Relaxed structures from a DFT study of interstitial Li at the C core of the Frank partial of vacancy type in SiC (P63mc)

They can include metastable forms and reference structures, such as a clean host or a free molecule. Learned potentials proposed many of the starting structures, and made any amorphous part.

The defect in the dipole's cell (C360LiSi360, charge +1), relaxed in r2SCAN:
721
Lattice="15.9459 -19.0004 0.0069 16.0182 19.0004 0.1043 0 0 12.3107" pbc="T T T"
C 15.937 -9.075 0.035
Si 14.18 -8.369 0.029
Si 19.472 -8.432 0.049
Si 10.67 -5.607 0.039
C 14.197 -6.49 0.054
C 19.481 -6.546 0.07
Si 15.984 -5.931 0.068
Si 21.236 -5.863 0.072
C 16.033 -4.06 0.101
C 21.254 -3.998 0.09
C 10.72 -3.763 0.099
Si 17.798 -3.438 0.105
Si 12.554 -3.333 0.108
C 17.881 -1.565 0.141
Si 16.142 -0.936 0.148
Si 21.362 -0.913 0.144
C 11.065 0.931 0.137
C 14.301 3.412 0.131
C 19.496 3.421 0.144
Si 10.762 3.799 0.1
Si 21.252 3.988 0.14
Si 16.04 4.058 0.132
C 10.703 5.64 0.08
Si 7.118 5.764 0.05
C 21.279 5.849 0.105
C 16.015 5.931 0.108
Si 12.471 6.393 0.094
Si 17.775 6.569 0.107
C 7.127 7.665 0.054
C 12.473 8.266 0.081
C 17.77 8.461 0.089
Si 10.663 8.692 0.071
Si 15.994 9.078 0.085
C 12.7 -1.504 0.184
Si 10.973 -0.862 0.181
C 16.137 0.93 0.175
Si 14.405 1.551 0.175
Si 19.545 1.55 0.209
C 21.28 0.916 0.294
C 8.297 0.015 0.562
C 25.261 0.46 1.347
C 4.359 -0.387 1.445
Si 6.114 0.224 1.444
C 16.777 -16.756 1.489
C 18.617 -14.202 1.531
C 13.234 -14.04 1.51
Si 15.031 -13.49 1.523
C 15.044 -11.573 1.549
C 9.732 -11.102 1.527
Si 13.288 -10.827 1.544
C 7.944 -8.393 1.516
C 6.153 -5.694 1.501
Si 7.962 -5.265 1.502
C 7.981 -3.355 1.486
C 2.593 -2.923 1.474
Si 4.399 -2.344 1.479
Si 24.23 -1.103 1.537
Si 0.768 0.322 1.455
Si 27.185 0.531 1.486
C 6.311 2.26 1.513
Si 2.653 2.879 1.495
Si 20.403 -13.514 1.553
C 20.402 -11.588 1.572
Si 18.607 -10.995 1.565
C 18.599 -9.097 1.582
C 13.269 -8.936 1.561
C 23.925 -8.743 1.595
Si 16.831 -8.458 1.58
Si 22.118 -8.303 1.593
Si 11.518 -8.161 1.552
C 16.846 -6.569 1.604
C 22.118 -6.436 1.607
C 11.525 -6.283 1.576
Si 18.611 -5.937 1.612
Si 13.343 -5.837 1.596
Si 23.865 -5.708 1.597
C 18.649 -4.064 1.637
C 13.401 -3.987 1.638
C 23.845 -3.889 1.595
Si 15.186 -3.418 1.645
Si 20.399 -3.404 1.637
Si 9.822 -3.063 1.612
Si 25.497 -2.975 1.591
C 29.104 -2.934 1.572
C 30.883 -0.309 1.554
C 27.366 2.52 1.57
Si 29.186 3.025 1.587
Si 8.047 3.284 1.581
Si 23.88 3.799 1.577
C 8.027 5.208 1.59
C 23.935 5.645 1.592
C 13.373 5.843 1.638
Si 25.756 6 1.609
Si 9.778 6.105 1.617
Si 15.129 6.537 1.642
Si 20.418 6.505 1.641
C 9.797 7.987 1.61
Si 7.983 8.382 1.593
C 15.124 8.423 1.626
C 20.419 8.387 1.625
Si 23.995 8.715 1.618
Si 13.332 8.946 1.62
Si 18.655 9.069 1.626
C 13.319 10.844 1.603
C 18.636 10.966 1.612
Si 11.51 11.302 1.596
Si 22.196 11.397 1.617
Si 16.851 11.625 1.607
C 11.494 13.216 1.587
C 16.827 13.546 1.592
Si 13.212 14.088 1.583
Si 18.617 14.153 1.595
Si 14.961 16.752 1.568
C 15.282 -1.552 1.686
C 20.496 -1.543 1.677
Si 13.555 -0.914 1.703
Si 18.738 -0.937 1.683
C 13.535 0.931 1.706
C 18.702 0.928 1.738
Si 11.78 1.511 1.71
Si 16.966 1.562 1.71
C 11.671 3.328 1.655
C 16.901 3.439 1.674
C 22.096 3.359 1.683
Si 13.412 3.991 1.662
Si 18.647 4.054 1.677
C 18.644 5.93 1.65
C 9.947 -1.225 1.778
Si 22.172 1.514 1.871
C 8.565 -0.257 1.996
C 7.171 -0.655 2.736
Si 24.481 1.274 2.832
C 14.038 -16.694 3.019
Si 15.868 -16.098 3.033
C 8.832 -5.965 3.048
Si 5.287 -4.984 3.035
C 5.3 -3.052 3.013
Si 7.12 -2.577 2.986
C 1.677 -0.333 3
C 28.057 -0.271 3.049
Si 3.493 0.299 3
C 3.569 2.232 3.031
C 15.913 -14.175 3.059
Si 17.71 -13.556 3.073
Si 12.383 -13.3 3.054
C 17.718 -11.638 3.097
C 12.385 -11.387 3.078
Si 15.943 -10.971 3.093
Si 21.266 -10.884 3.118
Si 10.638 -10.576 3.071
C 15.937 -9.076 3.112
C 21.254 -8.997 3.127
C 10.6 -8.686 3.083
Si 14.18 -8.369 3.107
Si 19.474 -8.434 3.126
Si 24.799 -8.036 3.134
Si 8.848 -7.865 3.058
C 14.199 -6.491 3.132
C 19.483 -6.547 3.147
C 24.8 -6.167 3.135
Si 15.985 -5.931 3.145
Si 21.237 -5.864 3.149
Si 10.664 -5.587 3.111
Si 26.52 -5.266 3.133
Si 22.993 -3.315 3.133
C 26.492 -3.337 3.128
Si 28.154 -2.334 3.106
C 23.16 -1.419 3.107
Si 29.952 0.355 3.09
C 8.97 2.849 3.149
Si 5.386 2.917 3.055
C 24.7 3.092 3.096
Si 26.544 3.323 3.118
C 5.379 4.871 3.084
C 26.603 5.245 3.144
Si 7.12 5.744 3.122
Si 23.077 6.326 3.143
C 7.129 7.652 3.127
Si 10.661 8.686 3.148
C 10.663 10.566 3.135
C 15.972 10.978 3.148
Si 14.172 11.552 3.14
C 14.141 13.492 3.126
C 19.508 13.485 3.136
Si 15.917 14.181 3.128
C 15.887 16.111 3.113
Si 17.7 16.739 3.116
C 16.034 -4.06 3.176
C 21.256 -3.999 3.167
C 10.706 -3.719 3.159
Si 17.798 -3.437 3.181
Si 12.551 -3.342 3.177
C 17.877 -1.564 3.217
C 12.682 -1.513 3.241
Si 16.138 -0.934 3.221
Si 21.364 -0.913 3.22
C 16.116 0.932 3.24
Si 14.375 1.551 3.236
C 14.294 3.411 3.204
C 19.498 3.421 3.22
Si 10.729 3.749 3.184
Si 21.253 3.988 3.217
Si 16.036 4.056 3.206
C 10.686 5.605 3.163
C 21.279 5.85 3.182
C 16.012 5.929 3.185
Si 12.46 6.378 3.172
Si 17.773 6.568 3.185
C 23.078 8.2 3.155
C 12.469 8.255 3.159
C 17.769 8.46 3.168
Si 21.321 8.947 3.163
Si 15.992 9.075 3.163
C 21.299 10.837 3.157
Si 19.528 11.57 3.151
Si 10.973 -0.881 3.298
C 10.984 0.906 3.281
Si 19.548 1.551 3.284
C 21.283 0.916 3.371
Si 9.164 1.006 3.376
Si 6.33 0.211 4.386
C 25.261 0.461 4.425
C 7.988 -3.337 4.534
Si 4.431 -2.325 4.54
C 4.472 -0.369 4.479
Si 0.765 0.322 4.541
C 16.776 -16.755 4.571
C 18.616 -14.201 4.61
C 13.234 -14.039 4.588
Si 15.031 -13.489 4.602
Si 20.403 -13.515 4.629
C 15.043 -11.572 4.627
C 20.401 -11.588 4.649
C 9.731 -11.104 4.605
Si 18.607 -10.995 4.642
Si 13.287 -10.825 4.621
C 13.267 -8.933 4.638
C 7.944 -8.393 4.595
Si 11.516 -8.154 4.627
C 11.521 -6.269 4.647
C 6.158 -5.688 4.576
Si 7.966 -5.244 4.572
C 2.61 -2.911 4.55
Si 24.23 -1.103 4.615
C 30.881 -0.308 4.638
Si 27.184 0.531 4.564
C 6.342 2.275 4.574
C 27.366 2.52 4.649
Si 2.654 2.88 4.575
Si 14.96 16.752 4.649
C 18.599 -9.097 4.659
C 23.925 -8.743 4.67
Si 16.831 -8.458 4.656
Si 22.119 -8.303 4.67
C 16.847 -6.569 4.68
C 22.118 -6.436 4.685
Si 18.613 -5.937 4.688
Si 13.343 -5.835 4.672
Si 23.865 -5.708 4.675
C 18.651 -4.064 4.712
C 13.399 -3.984 4.711
C 23.845 -3.888 4.673
Si 15.186 -3.419 4.719
Si 20.4 -3.404 4.713
Si 9.814 -3.019 4.7
Si 25.497 -2.975 4.669
C 29.104 -2.934 4.651
Si 29.186 3.025 4.666
Si 8.033 3.304 4.679
C 11.674 3.319 4.73
C 16.902 3.439 4.746
Si 23.88 3.799 4.655
Si 13.412 3.991 4.736
C 8.03 5.215 4.67
C 23.935 5.645 4.67
C 13.372 5.842 4.715
C 18.644 5.93 4.727
Si 25.755 5.999 4.687
Si 9.779 6.103 4.696
Si 15.129 6.536 4.719
Si 20.418 6.505 4.719
C 9.798 7.985 4.687
Si 7.983 8.38 4.666
C 15.124 8.422 4.704
C 20.418 8.387 4.705
Si 23.995 8.716 4.697
Si 13.331 8.944 4.696
Si 18.655 9.071 4.705
C 13.319 10.843 4.681
C 18.638 10.969 4.693
Si 11.51 11.302 4.673
Si 22.199 11.402 4.694
Si 16.854 11.628 4.685
C 11.494 13.216 4.665
C 16.833 13.551 4.67
Si 13.212 14.088 4.661
Si 18.626 14.162 4.671
C 15.277 -1.553 4.756
C 20.498 -1.544 4.751
Si 13.549 -0.916 4.776
Si 18.741 -0.937 4.756
C 13.548 0.927 4.78
C 18.702 0.928 4.807
Si 11.802 1.503 4.81
Si 16.966 1.563 4.775
C 22.096 3.359 4.761
Si 18.647 4.055 4.752
C 9.946 -1.183 4.87
Si 22.173 1.514 4.949
C 8.761 -0.077 5.111
C 7.295 -0.567 5.755
Si 24.48 1.275 5.91
Si 7.176 -2.522 6.024
Si 3.563 0.304 6.048
C 14.039 -16.692 6.098
Si 15.869 -16.097 6.112
C 15.913 -14.173 6.138
Si 12.382 -13.299 6.131
Si 10.638 -10.575 6.146
Si 8.849 -7.858 6.133
C 8.834 -5.956 6.122
Si 5.307 -4.958 6.108
C 5.341 -3.01 6.083
C 1.717 -0.327 6.067
C 28.057 -0.27 6.129
C 3.588 2.235 6.104
Si 5.404 2.911 6.122
Si 17.711 -13.555 6.151
C 17.718 -11.637 6.175
C 12.385 -11.386 6.156
Si 15.943 -10.97 6.17
Si 21.263 -10.878 6.193
C 15.937 -9.075 6.189
C 21.252 -8.993 6.205
C 10.6 -8.684 6.157
Si 14.181 -8.369 6.183
Si 19.473 -8.432 6.204
Si 24.799 -8.034 6.211
C 14.2 -6.491 6.206
C 19.481 -6.546 6.225
C 24.8 -6.166 6.213
Si 15.986 -5.931 6.221
Si 21.236 -5.863 6.226
Si 10.665 -5.575 6.186
Si 26.52 -5.265 6.21
C 16.037 -4.061 6.249
C 21.255 -3.998 6.245
C 10.708 -3.705 6.233
Si 22.992 -3.315 6.211
C 26.492 -3.336 6.206
Si 28.154 -2.332 6.185
C 23.159 -1.419 6.185
Si 29.953 0.356 6.17
C 8.995 2.878 6.236
C 24.699 3.093 6.174
Si 26.544 3.324 6.197
C 5.385 4.872 6.158
C 26.603 5.245 6.222
C 10.693 5.614 6.241
Si 7.116 5.763 6.194
Si 23.077 6.327 6.221
C 7.126 7.665 6.199
C 23.078 8.202 6.234
C 12.47 8.259 6.237
C 17.77 8.462 6.246
Si 10.662 8.69 6.224
Si 21.322 8.95 6.241
Si 15.994 9.078 6.24
C 10.664 10.569 6.212
C 21.302 10.842 6.234
C 15.973 10.981 6.226
Si 14.173 11.554 6.217
Si 19.536 11.579 6.228
C 14.144 13.495 6.203
C 19.524 13.502 6.213
Si 15.923 14.186 6.205
C 15.897 16.116 6.19
Si 17.716 16.748 6.189
Si 17.801 -3.438 6.256
Si 12.554 -3.336 6.254
C 17.886 -1.565 6.287
C 12.696 -1.508 6.32
Si 16.15 -0.935 6.289
Si 21.363 -0.913 6.298
C 16.138 0.931 6.308
Si 14.407 1.555 6.303
C 14.304 3.414 6.274
C 19.497 3.421 6.296
Si 10.746 3.759 6.264
Si 21.253 3.988 6.295
Si 16.042 4.059 6.28
C 21.279 5.85 6.26
C 16.016 5.932 6.261
Si 12.465 6.383 6.251
Si 17.776 6.57 6.262
Si 10.986 -0.865 6.377
C 11.051 0.926 6.395
C 21.281 0.916 6.447
Si 19.546 1.55 6.358
Si 9.238 1.047 6.526
Si 6.382 0.251 7.462
C 25.26 0.461 7.503
C 16.784 -16.753 7.646
Si 7.972 -5.234 7.644
C 8.003 -3.322 7.602
C 2.626 -2.901 7.625
Si 4.451 -2.307 7.607
C 4.515 -0.355 7.556
Si 0.79 0.325 7.611
Si 27.183 0.532 7.642
Si 2.664 2.88 7.647
C 18.619 -14.201 7.686
C 13.234 -14.038 7.666
Si 15.031 -13.488 7.679
Si 20.405 -13.512 7.703
C 15.043 -11.571 7.705
C 20.402 -11.585 7.726
C 9.732 -11.101 7.683
Si 18.607 -10.994 7.719
Si 13.288 -10.825 7.699
C 18.598 -9.095 7.737
C 13.268 -8.934 7.716
C 23.924 -8.737 7.747
Si 16.83 -8.457 7.734
C 7.946 -8.386 7.672
Si 22.117 -8.299 7.748
Si 11.518 -8.157 7.7
C 11.526 -6.28 7.714
Si 13.345 -5.837 7.746
C 6.164 -5.676 7.653
Si 25.497 -2.975 7.747
C 29.108 -2.931 7.728
Si 24.229 -1.102 7.693
C 30.894 -0.305 7.713
C 6.368 2.299 7.656
C 27.365 2.52 7.726
Si 29.185 3.027 7.743
Si 8.055 3.36 7.742
Si 23.879 3.799 7.733
C 8.025 5.255 7.74
C 23.935 5.645 7.748
Si 7.982 8.389 7.741
Si 11.511 11.305 7.75
C 11.495 13.218 7.742
C 16.839 13.556 7.747
Si 13.214 14.09 7.738
Si 18.635 14.17 7.747
Si 14.967 16.756 7.724
C 16.845 -6.568 7.758
C 22.117 -6.433 7.763
Si 18.611 -5.935 7.766
Si 23.864 -5.707 7.753
C 18.649 -4.063 7.791
C 13.408 -3.988 7.782
C 23.844 -3.888 7.751
Si 15.194 -3.42 7.793
Si 20.399 -3.404 7.791
Si 9.829 -3.007 7.784
C 15.308 -1.557 7.824
C 20.497 -1.544 7.83
Si 13.592 -0.913 7.838
Si 18.739 -0.938 7.834
C 13.617 0.931 7.848
C 11.706 3.341 7.803
C 16.903 3.439 7.824
C 22.094 3.359 7.839
Si 13.435 4.004 7.811
Si 18.648 4.054 7.83
C 13.384 5.852 7.793
C 18.646 5.931 7.804
Si 25.755 6.001 7.764
Si 9.783 6.12 7.77
Si 15.136 6.542 7.796
Si 20.419 6.506 7.797
C 9.798 7.997 7.763
C 15.127 8.427 7.781
C 20.419 8.389 7.782
Si 23.996 8.72 7.774
Si 13.334 8.949 7.773
Si 18.657 9.074 7.781
C 13.32 10.847 7.757
C 18.641 10.974 7.769
Si 22.202 11.41 7.77
Si 16.857 11.632 7.761
C 18.706 0.927 7.885
Si 11.896 1.53 7.873
Si 16.972 1.561 7.853
C 9.967 -1.164 7.96
Si 22.17 1.513 8.027
C 8.803 -0.049 8.281
C 7.325 -0.549 8.871
Si 24.479 1.275 8.988
Si 7.159 -2.542 9.078
C 1.732 -0.323 9.145
Si 3.583 0.31 9.121
C 14.041 -16.692 9.173
Si 15.871 -16.097 9.186
C 15.915 -14.173 9.214
Si 17.713 -13.555 9.227
Si 12.382 -13.299 9.209
C 12.385 -11.385 9.234
Si 15.943 -10.97 9.248
Si 10.638 -10.572 9.224
C 10.6 -8.679 9.235
Si 8.846 -7.852 9.214
C 8.831 -5.942 9.204
Si 10.674 -5.596 9.25
Si 5.307 -4.958 9.184
C 5.337 -3.007 9.16
C 28.059 -0.269 9.204
Si 29.956 0.357 9.243
C 3.597 2.24 9.181
Si 5.409 2.928 9.191
C 5.387 4.882 9.235
C 17.719 -11.637 9.253
Si 21.261 -10.873 9.271
C 15.936 -9.075 9.267
C 21.249 -8.989 9.282
Si 14.18 -8.368 9.261
Si 19.471 -8.43 9.281
Si 24.798 -8.033 9.289
C 14.197 -6.489 9.286
C 19.48 -6.544 9.302
C 24.799 -6.164 9.291
Si 15.984 -5.93 9.3
Si 21.235 -5.862 9.305
Si 26.52 -5.264 9.288
C 16.034 -4.06 9.331
C 21.254 -3.997 9.323
C 10.73 -3.751 9.282
Si 17.799 -3.438 9.336
Si 12.568 -3.335 9.323
Si 22.992 -3.314 9.289
C 26.493 -3.336 9.283
Si 28.155 -2.332 9.261
C 23.158 -1.418 9.263
C 9.038 2.986 9.274
C 24.699 3.093 9.251
Si 26.543 3.324 9.274
Si 10.779 3.803 9.329
C 26.602 5.246 9.299
C 10.709 5.644 9.316
Si 7.112 5.785 9.267
C 21.279 5.849 9.338
C 16.019 5.933 9.34
Si 23.076 6.327 9.298
Si 12.476 6.397 9.327
Si 17.777 6.571 9.339
C 7.124 7.68 9.277
C 23.078 8.203 9.31
C 12.475 8.269 9.314
C 17.771 8.463 9.322
Si 10.664 8.696 9.301
Si 21.323 8.953 9.318
Si 15.995 9.081 9.317
C 10.664 10.573 9.289
C 21.304 10.847 9.311
C 15.974 10.984 9.302
Si 14.174 11.557 9.294
Si 19.536 11.581 9.305
C 14.146 13.497 9.28
C 19.526 13.504 9.291
Si 15.925 14.189 9.281
C 15.903 16.119 9.266
Si 17.725 16.751 9.264
C 17.885 -1.566 9.371
C 12.757 -1.512 9.366
Si 11.061 -0.856 9.432
Si 16.148 -0.938 9.374
Si 21.362 -0.914 9.376
C 11.168 0.943 9.422
C 16.153 0.928 9.393
Si 19.543 1.55 9.439
Si 14.429 1.553 9.387
C 14.309 3.414 9.358
C 19.496 3.42 9.375
Si 21.252 3.988 9.373
Si 16.046 4.059 9.361
C 21.279 0.916 9.526
Si 9.393 1.208 9.566
Li 8.372 -0.992 10.649
Si 6.346 0.347 10.62
C 25.26 0.461 10.58
C 16.782 -16.754 10.72
C 13.234 -14.039 10.743
C 7.945 -8.391 10.748
C 6.169 -5.667 10.733
Si 7.975 -5.219 10.735
C 8.009 -3.251 10.716
C 2.627 -2.9 10.704
Si 4.452 -2.312 10.692
C 4.521 -0.35 10.658
Si 0.78 0.324 10.681
Si 27.184 0.532 10.718
C 6.367 2.33 10.738
Si 2.661 2.881 10.722
C 18.62 -14.201 10.763
Si 15.032 -13.489 10.756
Si 20.407 -13.513 10.783
C 15.044 -11.572 10.782
C 20.404 -11.585 10.805
C 9.732 -11.101 10.76
Si 18.608 -10.994 10.797
Si 13.288 -10.826 10.776
C 18.598 -9.096 10.815
C 13.268 -8.935 10.794
C 23.923 -8.738 10.827
Si 16.83 -8.457 10.812
Si 22.116 -8.299 10.826
Si 11.518 -8.157 10.781
C 16.844 -6.568 10.836
C 22.117 -6.433 10.84
C 11.522 -6.278 10.8
Si 18.61 -5.936 10.845
Si 13.341 -5.833 10.828
Si 23.864 -5.707 10.831
C 23.844 -3.888 10.828
Si 9.92 -3.075 10.844
Si 25.497 -2.975 10.824
C 29.107 -2.932 10.805
Si 24.229 -1.102 10.77
C 30.89 -0.306 10.785
C 27.366 2.52 10.803
Si 29.186 3.026 10.819
Si 8.063 3.406 10.798
Si 23.879 3.799 10.811
C 8.023 5.281 10.813
C 23.935 5.646 10.825
Si 25.755 6.001 10.842
Si 9.787 6.131 10.846
C 9.799 8.004 10.84
Si 7.981 8.389 10.824
C 13.32 10.848 10.835
C 18.639 10.971 10.844
Si 11.511 11.305 10.828
Si 22.205 11.41 10.848
Si 16.856 11.631 10.839
C 11.495 13.218 10.82
C 16.838 13.556 10.824
Si 13.214 14.09 10.815
Si 18.632 14.168 10.825
Si 14.965 16.755 10.799
C 18.648 -4.064 10.87
C 13.399 -3.981 10.869
Si 15.189 -3.419 10.876
Si 20.399 -3.404 10.87
C 15.294 -1.557 10.917
C 20.496 -1.544 10.91
C 10.231 -1.333 10.949
Si 13.568 -0.923 10.934
Si 18.738 -0.938 10.916
C 13.635 0.923 10.938
Si 11.932 1.529 10.941
Si 16.969 1.561 10.942
C 11.705 3.343 10.887
C 16.901 3.438 10.907
C 22.095 3.358 10.917
Si 13.435 4.006 10.893
Si 18.647 4.054 10.91
C 13.385 5.855 10.871
C 18.645 5.93 10.883
Si 15.137 6.543 10.875
Si 20.418 6.505 10.874
C 15.128 8.428 10.858
C 20.419 8.388 10.858
Si 23.995 8.717 10.85
Si 13.335 8.952 10.851
Si 18.656 9.072 10.858
C 18.703 0.927 10.97
Si 22.17 1.513 11.105
Si 9.35 1.216 11.948
Si 24.48 1.275 12.066
C 1.699 -0.33 12.216
Si 3.524 0.306 12.204
C 14.04 -16.693 12.25
Si 15.869 -16.098 12.263
C 15.914 -14.174 12.291
Si 17.712 -13.555 12.305
Si 12.383 -13.299 12.286
C 17.719 -11.638 12.33
C 12.385 -11.386 12.311
Si 15.943 -10.97 12.326
Si 10.638 -10.574 12.302
C 10.601 -8.682 12.315
Si 8.846 -7.861 12.288
C 8.829 -5.957 12.28
Si 5.291 -4.984 12.269
C 5.302 -3.035 12.252
Si 7.115 -2.615 12.285
Si 28.154 -2.333 12.338
C 23.158 -1.419 12.341
C 7.085 -0.492 12.252
C 28.058 -0.27 12.281
Si 29.954 0.355 12.32
C 3.581 2.235 12.258
Si 5.394 2.922 12.288
C 9.017 2.975 12.347
C 24.699 3.092 12.329
C 5.385 4.874 12.318
C 15.894 16.114 12.342
Si 17.709 16.743 12.341
Si 21.264 -10.878 12.352
C 21.251 -8.993 12.36
Si 24.798 -8.035 12.368
C 24.799 -6.166 12.368
Si 26.52 -5.265 12.365
Si 22.992 -3.314 12.366
C 26.493 -3.337 12.361
Si 26.544 3.323 12.351
C 26.603 5.245 12.376
Si 23.077 6.326 12.376
C 23.078 8.201 12.387
Si 21.322 8.949 12.394
C 10.664 10.57 12.369
C 21.301 10.842 12.385
C 15.972 10.98 12.379
Si 14.173 11.554 12.373
Si 19.53 11.572 12.383
C 14.143 13.495 12.357
C 19.512 13.492 12.369
Si 15.92 14.184 12.359
